SnGeO4 [I-4m2], -1% biaxial strain in the (001) plane
functional: DFT-PBEsol
lowest ω_opt(Γ) (< 0 if imaginary): 153.5 cm-1
orientation-averaged phonon thermal conductivity at 300 K: 10.95 W/m-K
in-plane (⊥ c) lattice thermal conductivity at 300 K: 11.61 W/m-K
lattice thermal conductivity in the c direction at 300 K: 9.634 W/m-K
average lattice thermal conductivity of the isotopically pure crystal at 300 K: 11.08 W/m-K